{"formula": "Zr₃CoSi₃", "sg": "C2/m", "xc": "r2SCAN", "Co–Si nearest-neighbor distance [Å]": 2.25, "smallest silicon–silicon separation d_min [Å]": 2.41, "Zr–Si nearest-neighbor distance [Å]": 2.70}
{"formula": "Li₄RhIn", "sg": "P2₁/m", "xc": "r2SCAN", "smallest lithium–lithium separation d_min [Å]": 2.41, "Li–Rh nearest-neighbor distance [Å]": 2.66, "Rh–In nearest-neighbor distance [Å]": 2.68}
{"formula": "V2MnIr2CuAl2", "sg": "P-4m2", "xc": "r2SCAN", "Cu–Al nearest-neighbor distance [Å]": 2.57, "Ir–Al nearest-neighbor distance [Å]": 2.57, "V–Ir nearest-neighbor distance [Å]": 2.57, "V–Mn nearest-neighbor distance [Å]": 2.57}
{"formula": "TiNb₃Ga₂N₂", "sg": "P3m1", "xc": "r2SCAN", "Ti–N nearest-neighbor distance [Å]": 2.06, "Nb–N nearest-neighbor distance [Å]": 2.19, "Ti–Ga nearest-neighbor distance [Å]": 2.76, "Nb–Ga nearest-neighbor distance [Å]": 2.81}